First-principles data

Compound; Symmetry; Case; Theory; Remark; Result
delta-SnAu; -; r2SCAN structure; r²SCAN+SOC; -; average Fermi velocity 11.9 ×10⁵ m/s
amorphous In-Zn oxide (In:Zn = 1:2); -; "In atom (neighbours O at 2.04, 2.05, 2.15 and 2.15 Å; nearest metal In at 2.86 Å; 4.06 Å from the defect) at an O vacancy (charge +1; the missing O was bonded to 2 In and 2 Zn; nearest metals Zn at 2.1 Å, Zn at 2.2 Å, In at 2.3 Å, In at 2.6 Å and Zn at 3.3 Å)"; r2SCAN; "a learned potential made the glass; it may ionize in a larger cell; this form is never the stable one in HSE06"; "s-projected atomic spin population (PAW sphere) 0.039 electrons; p-orbital spin population in the atom's PAW sphere 0.030 electrons; d spin density integrated over the atom's PAW sphere 0.012 electrons"
isolated neutral Pd–Hf atom pair; -; lowest electronic state found, spin-unrestricted; scalar-relativistic Hartree-Fock; unlike r2SCAN's; "N_α − N_β at R = 0.8 Å 4; N_α − N_β at R = 1 Å 4; N_α − N_β at R = 1.1 Å 4; N_α − N_β at R = 1.8 Å 0.00; N_α − N_β at R = 2 Å 0.00; N_α − N_β at R = 2.2 Å 0.00"
amorphous Ta2O5 with 4.7×10¹⁴ OH/cm²; -; reaction O-H* + HfCpCl3 → O-HfCl3* + CpH (HfCpCl3 = trichloro(cyclopentadienyl)hafnium), 1.27 nm² cell; rev-vdW-DF2//r²SCAN+rVV10; "r2SCAN+rVV10 missed its lab check on barriers; one patch of a glass that a learned potential made; other bonds change too; the slab has a lower form"; apparent activation energy relative to the separated reactants -0.49 eV
pristine am-Al2O3 surface; -; "Si atom (in Cl2Si; bonded to 2 Cl, and to 2 O of the surface) of reacted SiCl4 (split into Cl2Si (on O) and 2 × Cl (on Al)), coverage 0.90 per nm²"; r²SCAN ΔSCF on r²SCAN+rVV10 geometries; "its lab check passed, but had no case like this; one small patch, and a learned potential made the glass; other products may be lower"; Si 2p3/2 core-electron binding energy (CEBE) from the adsorbate-free substrate's vacuum level on a scale anchored to one measured line 109.73 eV
an isolated pair of neutral Rh and Pb atoms; -; lowest electronic state found, relative to the separate atoms; scalar-relativistic LDA; not checked against measurements; "two-body interaction energy at 0.9 Å separation 479.1 eV; two-body interaction energy at 1 Å separation 303.0 eV"
am-SiO2 with a surface concentration of 4.1 Si-CH3 moieties per nm²; -; "Zr atom (in a molecule with no bond to the surface; bonded to 4 N) of intact adsorbed Zr(NEtMe)4, coverage 0.69 per nm²"; HSE06 ΔSCF on r²SCAN+rVV10 geometries; "its lab check passed, but had no case like this; one small patch, and a learned potential made the glass; its calibration, in a metal, may not carry over; less sure for a transition metal in a compound"; Zr 3d5/2 core-electron binding energy (CEBE) from the adsorbate-free substrate's vacuum level on a scale anchored to one measured line 184.51 eV
gas-phase ligand exchange Ru(Me-amd)2(CO)2 + Si2H6 → RuH(Me-amd)(CO)2 + CH3NC(CH3)N(CH3)SiH2SiH3; -; Me-amd: N,N'-dimethylacetamidinate; ωB97M-V//ωB97X-D3(BJ); not checked against measurements; H(TS) − ΣH(isolated starting reactants) at 298 K for step 1 of 2 on the singlet path 57.2 kJ/mol
clean Ru(0001) vs. SiOCH modelled as methylated a-SiO2 with 2.8 Si-CH3/nm² and 1.4 OH/nm²; -; "initial uptake of tricarbonyl(trimethylenemethane)ruthenium after the inhibitor benzenethiol (100 Pa; a layer with a one-molecule gap in each cell wherever it stays), precursor at 10 Pa"; transition-state theory on rev-vdW-DF2//r²SCAN+rVV10 (no better than guessing on published processes); "this method missed its lab check on sticking probabilities; first steps on ideal surfaces, not a film's selectivity; one patch of a glass that a learned potential made; the limits are for a further step that takes 1 s or no time; the slab may have a lower form; this approach missed its lab check on selectivity; uptake on Ru(0001) may be too high; uptake on SiOCH may be too low"; "lower bound on log10(r_uptake on Ru(0001) / r_uptake on SiOCH) at 250 °C 9.9; lower bound on log10(r_uptake on Ru(0001) / r_uptake on SiOCH) at 350 °C 9.0; upper limit of the log10 uptake-rate ratio Ru(0001)/SiOCH at 250 °C 12.3; upper limit of the log10 uptake-rate ratio Ru(0001)/SiOCH at 350 °C 13.1"
ZnInGaO4; R3m; Ti on In's site, ordered model, charge +1; HSE06; its small supercell probably lowers the symmetry; "smallest eigenvalue of the on-site force-constant matrix of Ti 11.4 eV/Å²; on-site force constant of Ti along the intermediate principal axis 18.1 eV/Å²; Ti self-force constant along the stiffest principal axis 18.1 eV/Å²"
Si–Ge bond oxidation in SiH3-GeH3 (SiGe cluster model) by aqueous H2O2; -; 3 further explicit waters, etchant at 1 mol/L, multistep oxidation; DLPNO-CCSD(T)/CBS//B3LYP-D4 plus ωB97M-V/SMD solvation; "this method missed its lab check; in ωB97M-V/SMD it lies below a neighboring minimum, so is no barrier from that side"; first transition-state Gibbs energy referenced to infinitely separated reactants (silicon–oxygen bond formation and 2 hydrogen transfers, 25 °C) 115.7 kJ/mol
pristine W(110); -; "reaction MoCl5 → MoCl5* (between the inhibitors) at a full inhibitor layer of ethanol (bound by EtOH → C2H5O* + ½ H2; 6.7 per nm²), less one molecule per cell,, 1.48 nm² cell"; optB88-vdW//r²SCAN+rVV10; "not checked against measurements; the adsorbed precursor is ionized, so this holds only at about one per cell; the inhibitors move aside, over an unknown barrier; the reference layer relaxed to a lower form; the top may be a constrained point on the way into the layer"; energy barrier with respect to the adsorbed state 0.81 eV
CH3CCH3 adsorbed on Si-terminated TiSi2(111) (Strukturbericht C54); -; -; rev-vdW-DF2; this method missed its lab check; E_f (vs. CH4(g), H2(g)) 2.28 eV
spinel CuRh2S4; Fd-3m; r2SCAN structure; r²SCAN + Boltzmann transport with a constant mean free path; not checked against measurements; "three-axis average of the transverse orbital MR at a field-mean free path product of 100 T nm 2.5 %; three-axis average of the transverse orbital MR at a field-mean free path product of 1000 T nm 70 %; longitudinal orbital MR (three-axis average, field × mean free path = 100 T nm) 1.2 %; longitudinal orbital MR (three-axis average, field × mean free path = 1000 T nm) 22 %"
amorphous InGaZnO_x (In/Ga/Zn molar ratio 1/1/2); -; "Zn atom (bonded to 4 O; 2.83 Å from the defect) at an O vacancy holding one H (charge +1; as H on metal; the missing O was bonded to 1 In and 2 Zn; nearest metals Zn at 1.8 Å, In at 2.0 Å, Zn at 2.8 Å, Zn at 2.9 Å and Zn at 3.0 Å)"; LAK on r²SCAN geometries; "such values missed their lab check; a learned potential made the glass; the sign means little, as η is near 1"; ⁶⁷Zn quadrupole coupling constant (C_Q) -33.8 MHz
AlCu; No. 12; Ru_Cu, the 2a Cu site, cell with β = 125°; r2SCAN; not checked against measurements; "E_f − E_f,min for Ru sites, Cu-rich limit bounded by zero native defect formation energy 0.49 eV; E_f − E_f,min for Ru sites, Al-rich limit bounded by zero native defect formation energy 0.49 eV; relative formation energy of Ru (most stable site = 0) at chemical potentials midway between the two limits 0.49 eV"
pristine Ru(0001); -; "reaction Hf(OtBu)4 → Hf(OtBu)3* + OtBu* (Hf(OtBu)4 = tetrakis(tert-butoxo)hafnium) at a full inhibitor layer of butanal (bound by butanal → C4H7O* + ½ H2; 3.8 per nm²), less one molecule per cell,, 1.57 nm² cell, gas at 10 Pa"; transition-state theory on rev-vdW-DF2//r²SCAN+rVV10; "not checked against measurements; an unconfirmed saddle; the inhibitors move aside, over an unknown barrier; the product can fall back, so it assumes a further step that takes 1 s; with estimated vibrations"; "log10 of the net turnover frequency in s⁻¹ at 150 °C, neglecting competing reactions -23.2; log10 of the net turnover frequency in s⁻¹ at 250 °C, neglecting competing reactions -19.8; log10 of the net turnover frequency in s⁻¹ at 350 °C, neglecting competing reactions -17.7"
gaseous ZrF(OH); -; name: fluoro(hydroxo)zirconium; ωB97M-V//ωB97X-D3(BJ); not checked against measurements; anion vertical electron detachment energy (VEDE) 0.93 eV
amorphous In-Ga-Zn oxide (In:Ga:Zn = 5:1:6); -; "O atom (bonded to 1 In and 2 Zn; 3.39 Å from the defect) at an O vacancy holding two H (charge 0; as two H on metals; the missing O was bonded to 2 In and 1 Ga; nearest metals Ga at 1.8 Å, In at 2.1 Å, Zn at 3.0 Å, In at 3.2 Å and Zn at 3.4 Å)"; r2SCAN; "such values missed their lab check; a learned potential made the glass; includes a lasting rearrangement of the glass"; "¹⁷O quadrupolar coupling constant C_Q 4.48 MHz; electric field gradient asymmetry parameter 0.37"
single Ta_Rh defect on a site 0.7 Å under the stepped (211) surface of Rh; -; -; rev-vdW-DF2; -; "signed vertical distance of Ta above the clean slab's top atoms -0.70 Å; off-site displacement of Ta 0.05 Å; distance from the tantalum atom to its nearest rhodium neighbor 2.60 Å; QTAIM charge of Ta 1.35 e; maximal displacement magnitude among host atoms 0.05 Å"
amorphous InGaZnO_x (In/Ga/Zn molar ratio 1/1/4); -; "O atom (bonded to 1 In and 3 Zn; 3.65 Å from the defect) at an O vacancy holding one H (charge -1; as H on metal; the missing O was bonded to 4 Zn; nearest metals Zn at 1.1 Å, Zn at 1.6 Å, Zn at 2.2 Å, Zn at 3.2 Å and Zn at 3.3 Å)"; r2SCAN; "such values missed their lab check; a learned potential made the glass; metals trap two of the electrons, and in HSE06 such forms are almost never as stable as charge +1; includes a lasting rearrangement of the glass"; "¹⁷O quadrupolar coupling constant C_Q 1.68 MHz; electric field gradient asymmetry parameter 0.48"
gaseous Mg(NH2)(OiPr); -; name: amido(isopropoxo)magnesium; r²SCAN-D4//ωB97X-D3(BJ); not checked against measurements; "vertical ionization energy 8.06 eV; adiabatic IP 8.13 eV; adiabatic electron affinity E_ea 0.49 eV; anion vertical electron detachment energy (VEDE) 1.08 eV"
isolated neutral Zn–Lu atom pair; -; lowest electronic state found, spin-unrestricted; scalar-relativistic r²SCAN; -; "spin-squared expectation value ⟨S²⟩ at 0.35 Å 3.76; spin-squared expectation value ⟨S²⟩ at 0.4 Å 3.84; spin-squared expectation value ⟨S²⟩ at 0.45 Å 3.77; spin-squared expectation value ⟨S²⟩ at 0.5 Å 3.76; spin-squared expectation value ⟨S²⟩ at 0.6 Å 8.75; spin-squared expectation value ⟨S²⟩ at 0.7 Å 8.75"
elementary step CH3O* + * → HCHO* + H* on Mo(110); -; -; rev-vdW-DF2; not checked against measurements; reaction energy with each species adsorbed separately -0.23 eV
the gas-phase dissociative ionization e⁻ + Ta(NEt)Br3 → Ta(NEt)Br2 + Br⁺ + 2 e⁻; -; -; r²SCAN-D4//ωB97X-D3(BJ); not checked against measurements; thermodynamic threshold energy at 0 K 16.12 eV
wurtzite Al0.67Sc0.33N with Ga on 8.33% of the cation sites; -; stress-free, one quasi-random Al28Sc16Ga4N48 cell; r²SCAN+rVV10; -; open-circuit LA velocity along c, v_L^D 8.53 km/s
reaction Pd(CO)(g) → Pd(g) + CO(g); -; -; B2GP-PLYP-D3(BJ)//ωB97X-D3(BJ); not checked against measurements; bond strength (BDE, 0 K) 1.98 eV
amorphous Ga2O3 (a-Ga2O3); -; "Ga atom (bonded to 5 O; 3.50 Å from the defect) at interstitial H (charge +1; as a hydroxyl; nearest metals Ga at 2.5 Å, Ga at 2.7 Å, Ga at 2.8 Å, Ga at 2.8 Å and Ga at 2.8 Å)"; r2SCAN; "not checked against measurements; a learned potential made the glass; without the cell's charged background, about 0.2 eV higher per unit of positive charge; with the core hole its sign may differ"; "initial-state chemical shift of the Ga 1s binding energy from its mean in the defect-free film -0.39 eV; initial-state gallium 1s core-electron binding energy minus that of the same atom without the defect 0.15 eV"
ZB GaAs; -; Ba_Ga, charge -1, Ba relaxed off the site, no free-carrier scattering; PBEsol (partly with r²SCAN force constants) + T-matrix and Boltzmann transport; "the same calculation in r2SCAN missed its lab check on dopants that give free carriers; the defect's scattering is probably a little low; from a small supercell, whose images affect the defect strongly; rough, as an atom is too loosely held to be harmonic"; "concentration of defects at which the phonon thermal conductivity at 300 K falls by 10% 2.3e+18 per cm³; concentration of defects at which the phonon thermal conductivity at 300 K falls by 50% 3.6e+19 per cm³"
a 5-atom Pt cluster on bare wurtzite ZnO(10-10); -; lowest form found, unreacted with the surface; PBEsol; "the same calculation in r2SCAN+rVV10 missed its lab check; the program warned about an electronic state"; per-atom atomization energy of the supported cluster, to free atoms and the bare surface 4.69 eV
HfZrO4; Pc; vacancy of Hf, polar orthorhombic phase, Hf and Zr in alternate (001) planes, charge -1, spin 1/2, about C1 symmetry, nucleus: Zr with 7 O at 2.07 to 2.42 Å, 3.26 Å from the atom with the most spin; HSE06; the state is in doubt; "quadrupolar coupling constant of ⁹¹Zr -56.2 MHz; asymmetry parameter η 0.41; Voronoi spin population of the atom -0.003 electrons; s-projected spin magnetization within the atom's PAW sphere -0.001 electrons; d-projected spin magnetization within the atom's PAW sphere -0.002 electrons"
gaseous ZnMe(CH2Ph); -; name: (benzyl)(methyl)zinc; ωB97M-V//ωB97X-D3(BJ); "not checked against measurements; the ion is at best metastable"; "adiabatic electron affinity E_ea -0.22 eV; anion vertical electron detachment energy (VEDE) 0.47 eV"